Computed values

crystal; symmetry; theory; remark; result
C6H16CdN2O11; C2/c; r2SCAN+rVV10; -; elastic tensor component C46 -2.2 GPa
Pt2RhNi3; P4/mmm; DFT (r2SCAN); -; "elastic tensor component C11 388 GPa; elastic tensor component C12 140 GPa; elastic tensor component C13 189 GPa; elastic tensor component C33 303 GPa; elastic tensor component C44 137 GPa; elastic tensor component C66 80.8 GPa"
AgPb2Br5; C2/c; r2SCAN+rVV10; -; elastic tensor component C46 -0.8 GPa
Al2Au8Si; Immm; DFT (r2SCAN); elastically unstable; "elastic tensor component C44 20.7 GPa; elastic tensor component C55 -7.9 GPa; elastic tensor component C66 45.4 GPa"